Ru: the Ru(0001) surface with 1 N, 1 O, 1 Ru and 1 H added, structure 6d55f4 | Our DFT code (PBEsol) | relative energy (starting structure = 0): 0.22 eV
Pt$_{3}$In on Ir(111) with an interlayer of Re (T = 150 °C, strain = +1.2%) | RPBE harmonic vibrations | adsorbate–substrate stretch frequency of on-top CO: 429 cm^-1 | C-O bond stretching frequency of CO in the on-top position: 2039 cm^-1
InLa (space group I4/mmm, No. 139) | r2SCAN meta-GGA | atomic volume: 30.5 Å^3/atom
ClFGd$_{2}$O$_{2}$ (space group Amm2, No. 38) | r2SCAN meta-GGA | formation enthalpy: -3.73 eV/atom
HPd$_{3}$Sr(2 2 1) surface (space group Pm-3m, No. 221) | r2SCAN+rVV10 | specific surface energy: 1.08 J/m2
LaGeSbO6 (space group P312) | r2SCAN meta-GGA | theoretical density: 5.97 g cm⁻³ | energy relative to competing phases: -37 meV per atom | cohesive energy: 5.41 eV/atom
BiBrCaO$_{2}$ (space group Cmmm, No. 65) | GGA-PBEsol | magnetic moment per atom: 0.00 μ_B/atom
Hf$_{2}$OsRe (space group Fm-3m, No. 225) | r2SCAN meta-GGA | atomic volume: 17.2 Å^3/atom
GaAs doped to 10^15.5 cm⁻³ with beryllium and grown at 600 °C with the anion chemical potential a fraction 0.5 of the way from the anion-poor to the anion-rich limit | VASP (PBEsol) (remark: in holes, at the solubility limit) | log₁₀(doping limit/cm⁻³): 20.48
FeAsP3 (space group C2/c), interstitial H | the study of a defect in HSE06 (on r2SCAN+rVV10's structures) | donor level below the CBM (HSE06): 0.43 eV | HSE06 ionization energy of the deepest defect level, measured from the nearer band edge: 0.43 eV
WS2, doped with 10^20.5 cm⁻³ Ta, grown at 900 °C with anion share 0.6 | Our DFT code (r2SCAN) | log10 hole carrier concentration (cm-3): 20.50 | log₁₀ solid solubility (cm⁻³): 20.69 | thermodynamic supersaturation: -0.124 eV
HfN on 2.1 nm HfO2 and 0.5 nm SiO2, oxygen plane with 3 N, contact plane with 4 Mo | PBEsol rigid separation | work per unit area to separate the interface into two free surfaces: 7.29 J/m2